Relaxed structures from a DFT study of Zr(NEtMe)4 adsorbed on hydroxylated β-Ga2O3(010), with 5.8 terminal OH and 5.8 bridging OH per nm²

They can include metastable forms and reference structures, such as a clean host or a free molecule. Learned potentials proposed many of the starting structures, and made any amorphous part.

A slab (C12Ga72H80N4O132Zr), relaxed in r2SCAN+rVV10 with the first 96 atoms held:
301
Lattice="14.7104 0 0 -4.4115 14.0154 0 0 0 36" pbc="T T F"
H 5.008 3.412 5
H 8.441 8.084 5
H -2.836 12.756 5
H 7.893 0.431 5.139
H 9.498 3.09 5.079
H 11.326 5.103 5.139
H -1.779 7.761 5.079
H 0.048 9.774 5.139
H 1.654 12.433 5.079
H 12.635 1.206 5.336
H 1.358 5.877 5.336
H 4.791 10.549 5.336
O 10.323 3.502 5.364
O -0.954 8.173 5.364
O 2.478 12.845 5.364
O 8.291 1.228 5.535
O 11.724 5.899 5.535
O 0.447 10.571 5.535
O 13.489 1.048 5.75
O 2.212 5.719 5.75
O 5.645 10.391 5.75
O 5.102 3.71 5.909
O 8.535 8.382 5.909
O -2.743 13.053 5.909
H 9.914 0.889 6.333
H -1.364 5.561 6.333
H 2.069 10.233 6.333
H 1.033 0.65 6.401
H 2.525 4.18 6.381
H 4.466 5.321 6.401
H 5.958 8.852 6.381
H 7.899 9.993 6.401
H 9.391 13.524 6.381
H 6.854 3.917 6.567
H 10.287 8.589 6.567
H -0.99 13.261 6.567
Ga 7.335 1.66 7.008
Ga 10.814 2.934 6.998
Ga 10.768 6.331 7.008
Ga -0.463 7.606 6.998
Ga -0.509 11.003 7.008
Ga 2.97 12.278 6.998
O 10.57 1.066 7.053
O 0.916 1.293 7.136
O 2.615 3.455 7.065
O -0.707 5.738 7.053
O 4.349 5.965 7.136
O 6.048 8.127 7.065
O 2.726 10.41 7.053
O 7.782 10.637 7.136
O 9.481 12.798 7.065
O 5.57 1.182 7.155
Ga 13.85 2.091 7.242
O 7.525 3.516 7.152
O 12.559 3.455 7.205
O 9.003 5.854 7.155
Ga 2.572 6.763 7.242
O 1.282 8.126 7.205
O 10.958 8.188 7.152
O -2.274 10.526 7.155
Ga 6.005 11.435 7.242
O 4.715 12.798 7.205
O -0.319 12.86 7.152
Ga 4.351 2.613 7.259
Ga 7.784 7.285 7.259
Ga -3.493 11.957 7.259
Ga 8.394 4.597 8.533
Ga -2.884 9.269 8.533
Ga 0.549 13.941 8.533
Ga 9.758 0.061 8.556
Ga 1.77 0.637 8.643
O 8.154 1.129 8.585
O 3.483 1.302 8.596
O -0.02 3.383 8.602
O 9.978 3.512 8.553
Ga 1.696 4.046 8.585
Ga 13.19 4.732 8.556
Ga 5.202 5.309 8.643
O 11.587 5.801 8.585
O 6.916 5.973 8.596
O 3.413 8.055 8.602
O -1.3 8.184 8.553
Ga 5.129 8.718 8.585
Ga 1.913 9.404 8.556
Ga 8.636 9.98 8.643
O 0.309 10.472 8.585
O 10.349 10.645 8.596
O 6.846 12.727 8.602
O 2.133 12.855 8.553
Ga 8.562 13.39 8.585
O 13.198 1.173 8.746
O 1.921 5.845 8.746
O 5.354 10.517 8.746
O 4.974 3.508 8.767
O 8.407 8.18 8.767
O -2.871 12.852 8.767
O 10.55 1.046 10.039
O 7.614 3.644 10.047
O -0.722 5.714 10.039
O 11.042 8.318 10.04
O 2.705 10.391 10.04
O -0.23 12.986 10.048
O 5.619 1.149 10.132
Ga 7.351 1.836 10.066
Ga 10.794 2.861 10.07
O 12.537 3.525 10.137
O 9.054 5.823 10.132
Ga 10.785 6.51 10.065
Ga -0.478 7.529 10.061
O 1.262 8.198 10.137
O -2.225 10.497 10.13
Ga -0.491 11.177 10.069
Ga 2.948 12.207 10.073
O 4.691 12.87 10.138
O 0.939 1.2 10.188
Ga 13.999 2.176 10.213
Ga 4.151 2.493 10.22
O 2.505 3.478 10.156
O 4.373 5.867 10.189
Ga 2.726 6.85 10.212
Ga 7.584 7.165 10.22
O 5.938 8.148 10.156
O 7.805 10.54 10.188
Ga 6.156 11.52 10.213
Ga -3.696 11.841 10.219
O 9.369 12.825 10.157
Ga 9.807 0.141 11.563
O 8.159 1.137 11.566
O 10.002 3.545 11.589
Ga 8.356 4.546 11.563
Ga -1.467 4.813 11.564
O 11.598 5.806 11.56
O 3.437 8.137 11.65
O -1.277 8.217 11.57
Ga 11.787 9.221 11.552
Ga 1.969 9.488 11.566
O 0.316 10.477 11.57
O 6.863 12.808 11.649
O 2.156 12.887 11.594
Ga 0.509 13.887 11.563
Ga 1.705 0.539 11.738
O 3.444 1.215 11.661
O 13.273 1.279 11.75
O 4.879 3.391 11.744
O 0 3.466 11.655
Ga 1.745 4.134 11.711
Ga 5.148 5.202 11.734
O 6.882 5.887 11.66
O 1.995 5.95 11.746
O 8.308 8.066 11.745
Ga 5.183 8.801 11.716
Ga 8.577 9.877 11.735
O 5.428 10.618 11.747
O 10.309 10.565 11.653
O -2.97 12.744 11.743
Ga 8.607 13.478 11.714
O 10.592 1.16 13.02
O 7.552 3.514 13.001
O -0.682 5.837 13.023
O 10.976 8.182 12.971
O 2.747 10.508 13.027
O -0.291 12.848 13.003
Ga 7.321 1.71 13.082
Ga 10.818 2.962 13.128
Ga 10.763 6.377 13.078
Ga -0.452 7.64 13.101
Ga -0.525 11.045 13.088
Ga 2.967 12.31 13.14
O 5.611 1.03 13.167
Ga -0.679 2.292 13.24
O 12.531 3.64 13.161
O 9.051 5.705 13.17
Ga 2.765 6.955 13.232
O 1.259 8.309 13.157
O -2.24 10.381 13.156
Ga 6.192 11.625 13.234
O 4.683 12.979 13.162
O 0.929 1.225 13.263
Ga 4.12 2.41 13.26
O 2.532 3.498 13.262
O 4.367 5.883 13.256
Ga 7.565 7.086 13.267
O 5.971 8.167 13.271
O 7.797 10.556 13.258
Ga 10.985 11.755 13.255
O 9.399 12.845 13.266
Ga 9.924 0.258 14.527
Ga 8.185 4.39 14.52
Ga -1.354 4.955 14.537
Ga 11.59 9.051 14.501
Ga 2.087 9.603 14.535
Ga 0.336 13.728 14.517
O 3.529 1.141 14.634
O 8.156 1.059 14.605
O 5.012 3.484 14.639
O -0.071 3.591 14.613
O 11.605 5.74 14.608
O 6.965 5.819 14.637
O -1.357 8.249 14.617
O 3.376 8.237 14.589
O 0.317 10.405 14.614
O 10.387 10.492 14.627
O -2.843 12.831 14.642
O 6.806 12.913 14.586
O 13.207 1.286 14.746
O 9.919 3.54 14.665
O 1.933 5.952 14.741
O 8.445 8.157 14.655
O 5.365 10.624 14.743
O 2.073 12.891 14.683
Ga 1.764 0.671 14.826
Ga 1.688 4.086 14.808
Ga 5.202 5.34 14.822
Ga 5.122 8.754 14.813
Ga 8.626 10.013 14.829
Ga 8.552 13.428 14.81
H 5.66 3.066 15.234
H 9.118 7.749 15.235
H -2.194 12.408 15.234
H 8.032 1.722 15.327
H 10.002 2.808 15.345
H 11.437 6.45 15.296
H -1.249 7.528 15.294
H 0.199 11.07 15.335
H 2.163 12.164 15.365
H 13.856 1.468 15.467
H 2.574 6.14 15.467
H 6.016 10.808 15.463
O 10.88 7.927 15.821
O 7.446 3.29 15.871
O -0.403 12.634 15.876
O 10.274 1.295 16.029
O -0.913 6.065 16.014
O 2.432 10.634 16.04
O 0.797 1.099 16.292
H 11.971 3.574 16.341
O 4.239 5.766 16.29
O 7.657 10.453 16.287
H 11.144 1.155 16.416
O 2.246 3.448 16.392
H -0.019 5.943 16.416
O 5.608 8.185 16.448
O 9.049 12.867 16.444
H 3.285 10.475 16.455
H 1.212 1.885 16.69
H 3.054 3.888 16.684
H 10.03 5.158 16.706
H 4.636 6.562 16.689
H 11.333 8.038 16.704
H 6.434 8.594 16.736
H 8.053 11.248 16.687
H 9.869 13.289 16.729
H 7.688 3.506 16.776
H -1.083 9.383 16.784
H -0.227 12.884 16.787
H -2.562 10.286 17.149
H 0.579 8.19 17.183
H 2.168 7.442 17.314
C 12.248 3.751 17.398
H 13.34 3.699 17.463
C -1.789 9.624 17.58
C 10.335 5.207 17.769
C 1.216 7.594 17.848
N 11.769 5.026 17.874
H 11.856 2.898 17.97
H 10.09 6.222 18.101
N -2.394 8.419 18.133
H 9.585 3.195 18.163
N 0.585 6.329 18.196
Zr -1.549 6.479 18.341
H -1.246 10.218 18.326
H 0.722 3.593 18.427
H 10.405 9.257 18.42
H 8.439 4.502 18.528
H 2.432 5.384 18.46
C 9.493 4.208 18.562
H 1.449 8.223 18.725
C 1.485 5.521 19.004
C 11.185 8.748 19.011
C 0.902 4.161 19.342
H 10.745 7.81 19.364
H 9.791 4.19 19.612
H -0.035 4.26 19.897
H 1.747 6.052 19.936
H -2.837 10.597 19.936
H 1.598 3.587 19.956
C 11.536 9.6 20.223
N -1.679 6.203 20.382
H 11.908 4.463 20.486
H -0.188 7.676 20.6
H -2.389 9.123 20.811
H 10.658 9.723 20.86
C 12.269 5.243 21.161
H 10.362 6.268 21.182
C -0.752 6.957 21.205
H -0.022 6.298 21.699
H 12.931 4.75 21.892
C 11.081 5.858 21.896
H -1.257 7.532 21.994
H 10.567 5.109 22.504
H 11.393 6.667 22.559

A slab (C12Ga72H80N4O132Zr), relaxed in r2SCAN+rVV10 with the first 96 atoms held:
301
Lattice="14.7104 0 0 -4.4115 14.0154 0 0 0 36" pbc="T T F"
H 5.008 3.412 5
H 8.441 8.084 5
H -2.836 12.756 5
H 7.893 0.431 5.139
H 9.498 3.09 5.079
H 11.326 5.103 5.139
H -1.779 7.761 5.079
H 0.048 9.774 5.139
H 1.654 12.433 5.079
H 12.635 1.206 5.336
H 1.358 5.877 5.336
H 4.791 10.549 5.336
O 10.323 3.502 5.364
O -0.954 8.173 5.364
O 2.478 12.845 5.364
O 8.291 1.228 5.535
O 11.724 5.899 5.535
O 0.447 10.571 5.535
O 13.489 1.048 5.75
O 2.212 5.719 5.75
O 5.645 10.391 5.75
O 5.102 3.71 5.909
O 8.535 8.382 5.909
O -2.743 13.053 5.909
H 9.914 0.889 6.333
H -1.364 5.561 6.333
H 2.069 10.233 6.333
H 1.033 0.65 6.401
H 2.525 4.18 6.381
H 4.466 5.321 6.401
H 5.958 8.852 6.381
H 7.899 9.993 6.401
H 9.391 13.524 6.381
H 6.854 3.917 6.567
H 10.287 8.589 6.567
H -0.99 13.261 6.567
Ga 7.335 1.66 7.008
Ga 10.814 2.934 6.998
Ga 10.768 6.331 7.008
Ga -0.463 7.606 6.998
Ga -0.509 11.003 7.008
Ga 2.97 12.278 6.998
O 10.57 1.066 7.053
O 0.916 1.293 7.136
O 2.615 3.455 7.065
O -0.707 5.738 7.053
O 4.349 5.965 7.136
O 6.048 8.127 7.065
O 2.726 10.41 7.053
O 7.782 10.637 7.136
O 9.481 12.798 7.065
O 5.57 1.182 7.155
Ga 13.85 2.091 7.242
O 7.525 3.516 7.152
O 12.559 3.455 7.205
O 9.003 5.854 7.155
Ga 2.572 6.763 7.242
O 1.282 8.126 7.205
O 10.958 8.188 7.152
O -2.274 10.526 7.155
Ga 6.005 11.435 7.242
O 4.715 12.798 7.205
O -0.319 12.86 7.152
Ga 4.351 2.613 7.259
Ga 7.784 7.285 7.259
Ga -3.493 11.957 7.259
Ga 8.394 4.597 8.533
Ga -2.884 9.269 8.533
Ga 0.549 13.941 8.533
Ga 9.758 0.061 8.556
Ga 1.77 0.637 8.643
O 8.154 1.129 8.585
O 3.483 1.302 8.596
O -0.02 3.383 8.602
O 9.978 3.512 8.553
Ga 1.696 4.046 8.585
Ga 13.19 4.732 8.556
Ga 5.202 5.309 8.643
O 11.587 5.801 8.585
O 6.916 5.973 8.596
O 3.413 8.055 8.602
O -1.3 8.184 8.553
Ga 5.129 8.718 8.585
Ga 1.913 9.404 8.556
Ga 8.636 9.98 8.643
O 0.309 10.472 8.585
O 10.349 10.645 8.596
O 6.846 12.727 8.602
O 2.133 12.855 8.553
Ga 8.562 13.39 8.585
O 13.198 1.173 8.746
O 1.921 5.845 8.746
O 5.354 10.517 8.746
O 4.974 3.508 8.767
O 8.407 8.18 8.767
O -2.871 12.852 8.767
O 10.551 1.043 10.038
O 7.612 3.638 10.042
O -0.723 5.712 10.037
O 11.041 8.321 10.044
O 5.619 1.15 10.129
Ga 7.349 1.829 10.067
Ga 10.792 2.859 10.069
O 12.534 3.526 10.137
O 9.053 5.819 10.127
Ga 10.782 6.512 10.061
Ga -0.47 7.528 10.061
O 1.259 8.201 10.146
O 2.689 10.378 10.082
O -2.213 10.492 10.129
Ga -0.471 11.168 10.091
Ga 2.946 12.188 10.064
O 9.375 12.815 10.15
O 4.69 12.865 10.139
O -0.226 12.981 10.051
O 0.936 1.195 10.183
Ga 14.003 2.182 10.204
Ga 4.151 2.498 10.215
O 2.501 3.479 10.154
O 4.369 5.888 10.182
Ga 2.712 6.864 10.219
Ga 7.582 7.163 10.215
O 5.943 8.158 10.155
O 7.804 10.539 10.188
Ga 6.152 11.519 10.215
Ga -3.684 11.836 10.209
Ga -2.898 9.218 11.549
Ga 9.805 0.137 11.558
O 8.161 1.129 11.568
O 3.442 1.224 11.641
O 0.002 3.461 11.642
O 9.997 3.545 11.585
Ga 8.348 4.542 11.552
Ga -1.471 4.812 11.557
O 11.593 5.811 11.559
O -1.281 8.188 11.581
O 0.311 10.479 11.611
O 6.865 12.805 11.646
O 2.157 12.878 11.577
Ga 0.51 13.886 11.569
Ga 1.716 0.54 11.724
O 13.275 1.274 11.735
O 4.867 3.418 11.731
Ga 1.743 4.148 11.706
Ga 5.127 5.228 11.732
O 6.877 5.891 11.653
O 3.434 8.148 11.666
O 8.336 8.058 11.733
Ga 5.173 8.809 11.707
Ga 1.962 9.494 11.673
Ga 8.594 9.869 11.719
O 10.326 10.565 11.653
O -2.952 12.741 11.732
Ga 8.608 13.476 11.697
O 2.002 5.959 11.757
O 5.419 10.626 11.762
O 10.609 1.155 13.005
O 7.556 3.514 12.992
O -0.689 5.805 13.028
O 10.96 8.207 12.985
O -0.315 12.875 13.01
O 5.591 1.069 13.13
Ga 7.309 1.708 13.076
Ga 10.807 2.961 13.125
Ga 10.756 6.4 13.065
Ga -0.434 7.604 13.105
Ga 2.972 12.273 13.104
Ga -0.662 2.274 13.212
Ga 4.113 2.412 13.233
O 12.523 3.624 13.153
O 9.048 5.713 13.158
Ga 7.572 7.079 13.242
O 6.006 8.179 13.236
O 1.244 8.296 13.19
O -2.205 10.369 13.16
O 2.689 10.487 13.173
O 7.815 10.553 13.241
Ga -0.481 11.06 13.155
Ga 6.214 11.631 13.236
Ga 11.004 11.758 13.215
O 9.397 12.83 13.24
O 4.699 12.953 13.183
O 0.932 1.185 13.258
O 2.529 3.496 13.253
O 4.367 5.917 13.266
Ga 2.749 7.007 13.258
Ga 9.945 0.267 14.514
Ga 8.191 4.393 14.502
Ga -1.378 4.884 14.516
Ga 11.635 9.085 14.479
O 2.101 13.049 14.549
Ga 0.317 13.754 14.531
O 8.208 1.115 14.583
O 3.503 1.156 14.616
O -0.056 3.538 14.57
O 5.009 3.471 14.614
O 11.581 5.746 14.579
O 6.973 5.822 14.627
O -1.371 8.198 14.624
O 3.411 8.302 14.584
O 10.421 10.521 14.634
O 6.832 12.918 14.595
O 13.199 1.289 14.731
O 9.93 3.56 14.67
O 1.951 5.942 14.749
O 8.431 8.165 14.681
O 0.352 10.56 14.732
O -2.813 12.777 14.653
Ga 1.767 0.633 14.826
Ga 1.681 4.071 14.795
Ga 5.21 5.321 14.803
Ga 5.166 8.722 14.788
Ga 8.663 10.024 14.798
O 5.49 10.592 14.813
Ga 8.579 13.435 14.786
Ga 2.098 9.673 14.904
H 5.646 3.045 15.215
H 9.167 7.777 15.196
H 8.074 1.767 15.311
H 11.472 6.374 15.327
H -1.315 7.508 15.324
H 2.339 12.456 15.301
H 13.856 1.487 15.439
H 10.018 2.832 15.35
H 0.174 11.324 15.379
H 2.604 6.077 15.47
H 6.21 10.732 15.494
H -3.131 12.384 15.478
H 4.019 11.12 15.648
O 7.451 3.308 15.862
O 10.891 8.007 15.852
O 3.082 11.086 15.931
O 10.31 1.302 16.02
O -0.163 12.748 16.023
O -1.08 5.805 16.083
O 0.793 1.067 16.29
O 4.287 5.663 16.32
O 5.739 8.008 16.345
O 7.742 10.529 16.27
H 11.184 1.165 16.395
O 2.145 3.508 16.442
H 6.701 8.014 16.391
O 9.239 12.875 16.373
H 0.286 7.599 16.547
H 6.612 0.536 16.606
H -0.307 5.507 16.571
H 2.951 7.548 16.636
H 8.149 11.333 16.638
H 1.196 1.864 16.682
H 2.993 3.88 16.718
H 4.715 6.456 16.691
H -0.445 9.203 16.681
H 0.527 12.828 16.723
H 9.845 13.54 16.736
H 7.599 3.563 16.776
H 10.984 8.315 16.757
N 1.638 9.182 16.88
H 3.584 13.527 16.932
C 0.335 8.555 17.074
C 7.151 0.015 17.418
C 2.703 8.286 17.394
H 3.635 8.872 17.467
H 5.799 12.746 17.469
H 8.509 1.623 17.843
N 1.872 13.024 18.031
H 0.13 8.361 18.128
Zr 2.489 10.979 18.12
H 4.8 0.493 18.311
C 7.694 1.103 18.35
H 6.225 9.892 18.372
H -0.362 10.871 18.4
C 6.06 12.692 18.53
H 6.918 1.826 18.609
H 1.701 6.764 18.575
H 6.956 12.077 18.621
C 2.45 7.546 18.704
H 4.951 8.809 18.912
N 4.391 10.845 18.872
C 0.86 13.676 18.856
H 6.31 13.7 18.867
H 3.376 7.05 19.002
C 5.38 9.798 19.063
H 0.069 12.983 19.123
H 8.089 0.699 19.283
C 4.903 12.127 19.349
C -0.171 10.593 19.444
H 4.079 12.844 19.359
H 2.13 8.201 19.514
H -0.66 9.624 19.622
N 1.251 10.552 19.738
H 5.686 0.07 19.786
H 5.772 9.84 20.09
H -0.69 11.328 20.076
H 5.222 12.019 20.399
H 3.485 9.508 21.079
C 1.424 10.186 21.133
H 0.997 9.18 21.305
H 3.291 11.205 21.512
C 2.857 10.211 21.626
H 0.821 10.865 21.756
H 2.884 9.944 22.684

A slab (C12Ga72H80N4O132Zr), relaxed in r2SCAN+rVV10 with the first 96 atoms held:
301
Lattice="14.7104 0 0 -4.4115 14.0154 0 0 0 36" pbc="T T F"
H 5.008 3.412 5
H 8.441 8.084 5
H -2.836 12.756 5
H 7.893 0.431 5.139
H 9.498 3.09 5.079
H 11.326 5.103 5.139
H -1.779 7.761 5.079
H 0.048 9.774 5.139
H 1.654 12.433 5.079
H 12.635 1.206 5.336
H 1.358 5.877 5.336
H 4.791 10.549 5.336
O 10.323 3.502 5.364
O -0.954 8.173 5.364
O 2.478 12.845 5.364
O 8.291 1.228 5.535
O 11.724 5.899 5.535
O 0.447 10.571 5.535
O 13.489 1.048 5.75
O 2.212 5.719 5.75
O 5.645 10.391 5.75
O 5.102 3.71 5.909
O 8.535 8.382 5.909
O -2.743 13.053 5.909
H 9.914 0.889 6.333
H -1.364 5.561 6.333
H 2.069 10.233 6.333
H 1.033 0.65 6.401
H 2.525 4.18 6.381
H 4.466 5.321 6.401
H 5.958 8.852 6.381
H 7.899 9.993 6.401
H 9.391 13.524 6.381
H 6.854 3.917 6.567
H 10.287 8.589 6.567
H -0.99 13.261 6.567
Ga 7.335 1.66 7.008
Ga 10.814 2.934 6.998
Ga 10.768 6.331 7.008
Ga -0.463 7.606 6.998
Ga -0.509 11.003 7.008
Ga 2.97 12.278 6.998
O 10.57 1.066 7.053
O 0.916 1.293 7.136
O 2.615 3.455 7.065
O -0.707 5.738 7.053
O 4.349 5.965 7.136
O 6.048 8.127 7.065
O 2.726 10.41 7.053
O 7.782 10.637 7.136
O 9.481 12.798 7.065
O 5.57 1.182 7.155
Ga 13.85 2.091 7.242
O 7.525 3.516 7.152
O 12.559 3.455 7.205
O 9.003 5.854 7.155
Ga 2.572 6.763 7.242
O 1.282 8.126 7.205
O 10.958 8.188 7.152
O -2.274 10.526 7.155
Ga 6.005 11.435 7.242
O 4.715 12.798 7.205
O -0.319 12.86 7.152
Ga 4.351 2.613 7.259
Ga 7.784 7.285 7.259
Ga -3.493 11.957 7.259
Ga 8.394 4.597 8.533
Ga -2.884 9.269 8.533
Ga 0.549 13.941 8.533
Ga 9.758 0.061 8.556
Ga 1.77 0.637 8.643
O 8.154 1.129 8.585
O 3.483 1.302 8.596
O -0.02 3.383 8.602
O 9.978 3.512 8.553
Ga 1.696 4.046 8.585
Ga 13.19 4.732 8.556
Ga 5.202 5.309 8.643
O 11.587 5.801 8.585
O 6.916 5.973 8.596
O 3.413 8.055 8.602
O -1.3 8.184 8.553
Ga 5.129 8.718 8.585
Ga 1.913 9.404 8.556
Ga 8.636 9.98 8.643
O 0.309 10.472 8.585
O 10.349 10.645 8.596
O 6.846 12.727 8.602
O 2.133 12.855 8.553
Ga 8.562 13.39 8.585
O 13.198 1.173 8.746
O 1.921 5.845 8.746
O 5.354 10.517 8.746
O 4.974 3.508 8.767
O 8.407 8.18 8.767
O -2.871 12.852 8.767
O 10.55 1.048 10.04
O 7.614 3.644 10.047
O -0.719 5.713 10.036
O 11.042 8.32 10.039
O 2.704 10.391 10.039
O -0.23 12.986 10.048
O 5.62 1.151 10.132
Ga 7.352 1.836 10.067
Ga 10.793 2.863 10.073
O 12.539 3.524 10.137
O 9.053 5.824 10.133
Ga 10.784 6.513 10.063
Ga -0.478 7.528 10.061
O 1.262 8.198 10.138
O -2.224 10.497 10.129
Ga -0.491 11.177 10.071
Ga 2.949 12.206 10.071
O 4.692 12.871 10.138
O 0.941 1.2 10.188
Ga 14 2.174 10.212
Ga 4.151 2.494 10.22
O 2.505 3.479 10.157
O 4.372 5.869 10.188
Ga 2.725 6.851 10.213
Ga 7.583 7.166 10.221
O 5.936 8.148 10.157
O 7.804 10.54 10.187
Ga 6.156 11.52 10.213
Ga -3.695 11.84 10.219
O 9.37 12.823 10.156
Ga 9.809 0.143 11.565
O 8.161 1.138 11.568
O 10.001 3.547 11.592
Ga 8.354 4.547 11.562
Ga -1.464 4.812 11.559
O 11.601 5.803 11.552
O -1.277 8.216 11.57
Ga 11.788 9.222 11.554
Ga 1.967 9.49 11.566
O 0.315 10.478 11.574
O 6.865 12.809 11.649
O 2.157 12.889 11.59
Ga 0.51 13.887 11.562
Ga 1.709 0.535 11.736
O 3.446 1.216 11.66
O 13.276 1.274 11.748
O 4.878 3.394 11.744
O 0.001 3.464 11.655
Ga 1.745 4.133 11.714
Ga 5.146 5.206 11.732
O 6.881 5.887 11.661
O 3.433 8.138 11.651
O 8.307 8.067 11.744
Ga 5.18 8.8 11.717
Ga 8.576 9.878 11.734
O 5.427 10.618 11.747
O 10.308 10.565 11.652
O -2.969 12.741 11.743
Ga 8.61 13.473 11.715
O 1.994 5.95 11.75
O 10.592 1.167 13.021
O 7.556 3.513 13.004
O -0.676 5.838 13.02
O 10.978 8.18 12.964
O 2.747 10.509 13.022
O -0.289 12.852 13.003
Ga 7.327 1.709 13.086
Ga 10.812 2.969 13.137
Ga 10.769 6.373 13.07
Ga -0.464 7.644 13.107
Ga -0.529 11.049 13.091
Ga 2.97 12.312 13.135
O 5.615 1.035 13.166
Ga -0.676 2.283 13.237
O 12.529 3.636 13.157
O 9.053 5.706 13.168
Ga 2.754 6.956 13.237
O 1.253 8.306 13.166
O -2.24 10.378 13.155
Ga 6.19 11.626 13.234
O 4.686 12.981 13.161
O 0.935 1.218 13.264
Ga 4.123 2.409 13.258
O 2.533 3.498 13.267
O 4.358 5.885 13.253
Ga 7.571 7.092 13.269
O 5.972 8.166 13.272
O 7.793 10.555 13.256
Ga 10.986 11.744 13.254
O 9.401 12.838 13.266
Ga 9.935 0.263 14.531
Ga 8.19 4.395 14.516
Ga -1.366 4.942 14.52
Ga 11.577 9.035 14.514
Ga 2.086 9.612 14.535
Ga 0.343 13.732 14.516
O 3.532 1.143 14.632
O 8.167 1.065 14.61
O 5.008 3.487 14.644
O -0.076 3.58 14.606
O 6.968 5.822 14.635
O 11.618 5.752 14.6
O 3.373 8.242 14.583
O -1.356 8.263 14.631
O 0.32 10.415 14.619
O 10.382 10.48 14.627
O -2.837 12.817 14.638
O 6.809 12.912 14.586
O 13.21 1.279 14.74
O 9.925 3.558 14.682
O 8.451 8.153 14.663
O 5.366 10.624 14.745
O 2.081 12.903 14.675
Ga 1.773 0.656 14.824
Ga 1.683 4.059 14.816
Ga 5.206 5.343 14.81
O 1.927 5.938 14.773
Ga 5.121 8.755 14.812
Ga 8.619 10.01 14.828
Ga 8.557 13.421 14.812
H 5.682 3.076 15.218
H 9.158 7.755 15.216
H 8.045 1.718 15.339
H 11.419 6.516 15.253
H -1.271 7.541 15.307
H 0.202 11.083 15.337
H -2.223 12.383 15.256
H 10.012 2.823 15.36
H 2.179 12.171 15.355
H 13.855 1.464 15.463
H 2.611 6.097 15.472
H 6.023 10.805 15.462
O 10.89 7.864 15.795
O 7.445 3.301 15.871
O -0.388 12.649 15.883
O 10.289 1.308 16.025
O -0.82 6.053 15.986
H 0.152 6.093 15.987
O 2.464 10.674 16.014
O 0.807 1.069 16.293
O 4.234 5.778 16.27
O 7.65 10.456 16.285
H 11.148 1.164 16.433
O 2.225 3.449 16.417
H 12.172 3.539 16.416
H 3.336 10.539 16.396
O 9.056 12.861 16.445
O 5.591 8.188 16.452
H 1.205 1.858 16.701
H 3.071 3.835 16.676
H 4.627 6.577 16.67
H 11.406 7.827 16.698
H 6.421 8.585 16.745
H -1.824 9.952 16.66
H 8.046 11.249 16.686
H 9.873 13.29 16.73
H 7.592 3.567 16.782
H 2.076 7.806 16.818
H -0.175 12.884 16.79
H 0.381 8.316 16.859
H 11.557 5.047 17.107
C 11.953 4.056 17.375
H 11.287 10.203 17.407
C 1.222 7.994 17.489
C -2.355 10.093 17.61
H 13.683 2.197 17.738
H 11.122 3.498 17.839
H -1.995 11.032 18.037
N 12.065 7.64 18.125
H 1.496 8.862 18.104
N 13.112 4.151 18.219
H 2.62 5.645 18.185
N 0.872 6.821 18.266
Zr -1.084 6.14 18.402
H 10.384 6.42 18.496
H 10.036 8.145 18.535
C 13.594 2.85 18.623
H 0.982 3.337 18.648
C -2.075 8.926 18.556
H -0.982 8.837 18.665
C 10.789 7.39 18.799
C 2.016 6.194 18.922
H 3.462 7.826 18.987
H 12.853 2.361 19.281
C 0.227 2.921 19.32
H 0.552 1.924 19.624
H 1.625 5.452 19.625
H -2.443 9.176 19.559
C 2.939 7.154 19.67
H 10.9 7.381 19.891
H 0.171 3.55 20.211
H 3.698 6.584 20.21
H 2.389 7.758 20.395
N -1.156 6.121 20.485
H 12.41 4.377 20.658
H 0.128 7.742 20.657
C 12.824 5.162 21.292
C -0.428 7.07 21.315
H -2.083 8.418 21.708
H 11.99 5.615 21.844
H 0.325 6.533 21.921
H -1.231 4.687 22.042
C -1.292 7.904 22.259
H -0.681 8.657 22.763
H -1.762 7.293 23.031
